Computed values

| compound | symmetry | system | functional | result |
|---|---|---|---|---|
| SnTiS$_2$Se$_2$ | P3m1 | at 4 GPa | r2SCAN+rVV10 | volume strain ε$_V$ -8.799 % |
| BaPtSn2 | R-3m | - | MACE-MPA-0 (machine-learned potential) | bulk modulus B$_0$ 50 GPa |
| Y$_3$PTe$_2$ | P$\bar{3}$m1 | - | MS2 | atomic volume 26.6 A^3/atom |
| CaZr$_2$Pt$_3$ | P4/mmm | - | r²SCAN | atomic volume 20.1 A^3/atom |